Calculations on gaseous TiF2(OH)2 (name: difluorodihydroxotitanium) with ωB97M-V//ωB97X-D3(BJ) yield a ΔE<sub>relax</sub> (cation, neutral geometry → cation geometry) of -1.07 eV and an energy of the relaxed anion relative to the anion at the neutral geometry of -1.01 eV.